According to r²SCAN+rVV10, La(CN2)F (Cmcm, no. 63) has a B0 of 111 GPa. According to r²SCAN+rVV10, Os3Te8 (R-3) has a B0 of 81 GPa. At the r²SCAN+rVV10 level, SrMg4Pd2 (P42/mnm) shows a B0 of 56 GPa. At the r2SCAN level, titanium nitride (Ti4N3) (C2/m, no. 12) shows a B0 of 233 GPa. According to r²SCAN+U, Ca3Ni3(AsO4)4 (P2_1/c, no. 14) has a B0 of 64 GPa. According to r2SCAN, VNi15Ge4 (P4/mmm) has a B0 of 219 GPa. According to r2SCAN, GeSi2O6 (C2/c, no. 15) has a B0 of 139 GPa. At the r²SCAN+rVV10 level, Sr2As2S5 (Pca2_1, no. 29) shows a B0 of 35 GPa. At the r2SCAN level, intermetallic ZrTi2Ni9 (R-3m, no. 166) shows a B0 of 204 GPa. At the r2SCAN level, perovskite ZnGeO3 (Pnma, no. 62) shows a B0 of 233 GPa. At the r2SCAN level, terbium osmium aluminum silicide (Tb2OsAl4Si2) (I4/mmm, no. 139) shows a B0 of 98 GPa. According to r2SCAN, Ag16Cu8ReP7Se32 (P1, no. 1) has a B0 of 42 GPa. According to r2SCAN, ThAu2In (Fm-3m) has a B0 of 111 GPa. According to r2SCAN, erbium platinum sulfide (Er2PtS) (Cmcm, no. 63) has a B0 of 104 GPa. According to r2SCAN, scandium iridium silicide (ScIrSi2) (Pnma, no. 62) has a B0 of 161 GPa. At the r²SCAN+rVV10 level, CsCuTeS3 (P213) shows a B0 of 16 GPa.